When rhombohedral bismuth sulphide [R-3m] is calculated with PBE+D3(BJ), the lattice constant a is 4.011 Å, the lattice constant c is 27.35 Å, the density is 6.722 g/cm³, the mean distance to the nearest neighbour is 2.777 Å and the mean spacing of the layers is 9.116 Å. In the lab, Bi2S3 (bismuthinite, Pnma) shows a density of 6.806 g/cm³ (from unit cell).